DFT results

regular C-C bond with added Cl in interface model 4 of SiO2 on the polar faces of 4H-SiC, at a depth of 1.1 Å in 4H-SiC, measured from interface 1 between its Si face (0001) and SiO2 | HISS (remark: one site in one model; a metastable level in HSE06; the passivant doesn't stay bonded at the defect; the defect moves or rebonds away from this site; the same calculation in HSE06 missed its lab check) | ε(+1/0) − E_VBM, 4H-SiC 1.54 eV